Compound, Symmetry, System, Method, Remark, Result, observed
hexagonal MoTaC2, #194, -, PET-OMat-S (machine-learned potential), -, Hill shear modulus 185.7 GPa; VRH-averaged elastic modulus E 467.2 GPa; elastic constant C11 535.7 GPa; elastic constant C12 161.6 GPa; elastic constant C13 211.7 GPa; elastic constant C33 684.1 GPa, -
BI3, P63/m, -, HSE06+D3, without LO-TO splitting, highest optical phonon frequency at Γ 707 cm-1, -
rhombohedral Mg2AuAl3, #166, -, r2SCAN, -, DOS within ~0.2 eV of EF 0.373 states/eV per atom; direction-averaged ωp 7.069 eV; Drude ħω_p (ab-plane component) 7.359 eV; intraband plasma frequency ωp (E ∥ c) 6.451 eV; orientation-averaged ρλ product 9.963 10⁻¹⁶ Ω m²; (ρλ)_ab 9.162 10⁻¹⁶ Ω m², -
KScSe2, P-3m1, -, HSE06, -, computed minimum direct band gap 2.858 eV, -
orthorhombic LaBiAl2O6, #44, +1.5% uniaxial strain parallel to [100], PBEsol, without LO-TO splitting, highest optical phonon frequency at Γ 722 cm-1, -
tetragonal BeCdO2, #122, at p = 6 GPa, r2SCAN, -, relative volume change -3.829 %, -
rhombohedral RbAcSeTe, #160, -, PBEsol, -, atomic volume 38.5 Å^3/atom, -
rhombohedral YNiAuZn, #160, biaxially strained by +1.5% in the (0001) plane, SevenNet-l3i5 (machine-learned potential), without LO-TO splitting, highest optical phonon frequency at Γ 179 cm-1, -
trigonal ordered AgIn0.5Ga0.5O2, #164, -, HSE06, -, computed minimum direct band gap 2.764 eV, -
hexagonal ordered Ge0.5Si0.5C, #187, +1% uniaxial strain parallel to [1-100], HSE06+D3(BJ), -, computed band gap 2.26 eV, -
trigonal ordered Ga0.5Al0.5Sb, #156, +2% uniaxial strain parallel to [0001], M08-HX, -, computed minimum direct band gap 3.239 eV, -
monoclinic KNa2POS3, #8, "+4.5% equibiaxial strain in (001), other strain components zero", PBEsol, -, E(ε) − E(0) 14.07 meV atom⁻¹; avg. in-plane stress (+ = tension) 2.044 GPa, -
rhombohedral BeHg2ZnTe4, #160, -, PET-OMat-S (machine-learned potential), without LO-TO splitting, highest optical phonon frequency at Γ 452 cm-1, -
2H-WSe2, -, +1% uniaxial strain parallel to [11-20], r2SCAN+D3(BJ), -, computed band gap 1.10 eV, "unstrained WSe2 (2H, P63/mmc): band gap 1.2 eV (bulk, indirect)"
Ag2Au, Cmcm, -, PBEsol, -, atomic volume 16.8 Å^3/atom, -
tetragonal ordered Mg0.25Cd0.25Zn0.5O, #111, -, HISS, -, computed band gap 3.28 eV, -
rhombohedral TiSiC2, #160, biaxially strained by -1% in the (0001) plane, rev-vdW-DF2, -, E(ε) − E(0) 3.059 meV atom⁻¹; avg. in-plane stress (+ = tension) -4.143 GPa, -
antiperovskite Y3AlC, -, -, PET-OMAD-S (machine-learned potential), -, bulk modulus B0 79 GPa, -
tetragonal Mg2ZnN2, #139, "+2% [100] uniaxial strain, lateral dimensions fixed", vdW-DF-C09, -, computed band gap 0.31 eV, -
CaRhO6I, P312, -, PBEsol, -, bulk modulus B0 108 GPa, -
SrCaAu2, Fm-3m, -, PET-MAD-S 1.6 (machine-learned potential), -, lowest q = 0 optical phonon frequency ν_opt (minus sign if imaginary) 52.01 cm-1, -
tetragonal K3AgBr2, #139, -, MACE-MPA-0 (machine-learned potential), -, "elastic constant C44 3.74 GPa; polycrystalline Poisson's ratio ν (Hill average) 0.286; polycrystalline P-wave velocity 2.604 km/s; speed of sound (shear waves, polycrystal) 1.425 km/s; Debye temperature from elastic constants 139.0 K", -
tetragonal Ba2AuAl7, #115, -, PBEsol, -, bulk modulus B0 60 GPa, -
triclinic ZnTiO3, #2, -, PBEsol, -, ΔEf -2.35 eV atom⁻¹, ZnTiO3 (R-3): formation enthalpy -309.1 kcal/mol (298 K)
tetragonal AgBiOSe, #129, biaxially strained by +1.5% in the (110) plane, HSE06, -, lattice strain Δd/d0 of the (110) planes -0.911 %, -
monoclinic ordered Hf0.5Zr0.5O2, #7, -, revPBE0, doubtful: it includes the strain energy of another functional's geometry, mixing energy relative to HfO2 and ZrO2 in the Pca21 structure 0.357 meV atom⁻¹, -
rhombohedral ZnAlAsS, #160, -, PET-OMat-S (machine-learned potential), -, bulk modulus B0 64 GPa, -
MoSnO2, C2/m, -, LDA+U, -, DOS within ~0.4 eV of EF 0.233 states/eV per atom; maximum atom-resolved spin moment 2.476 Bohr magnetons, -
tetragonal MgSc3Co2, #123, -, r2SCAN, -, ΔEf -0.29 eV atom⁻¹, -
tetragonal SrCaLa2Pt, #123, -, r2SCAN, -, ρ0λ along c 24.53 10⁻¹⁶ Ω m², -
rhombohedral Lu2PbI2, #166, "-2.25% equibiaxial strain in (0001), other strain components zero", optB88-vdW, -, DOS within ~0.2 eV of EF 0.227 states/eV per atom; E(ε) − E(0) 8.278 meV atom⁻¹; avg. in-plane stress (+ = tension) -1.584 GPa, -
MgZn3S3Te, P3m1, on the lattice of CdZn3S3Te, HISS+SOC, -, computed minimum direct band gap 0.977 eV, -